When monoclinic Ti5Te8 (C2/m) is calculated with AM05, the density of states within about 0.4 eV of the Fermi level is 0.749 states/eV per atom. We ran PET-OMat-S+D3(BJ) (machine-learned potential) on C8H18N2O4 (C2/m) (at 2 GPa) and found that its lowest optical phonon at the zone centre (negative if imaginary) is -178.5 cm⁻¹. When tetragonal Ca2FeO3Cl (P4/nmm) is calculated with optB88-vdW, the magnetic moment is 0.60 μB per atom. We ran PET-OMat-S (machine-learned potential) on tetragonal NiIrCu6 (P4/mmm) (remark: without LO-TO splitting) and found that its highest zone-center phonon is 244 cm⁻¹.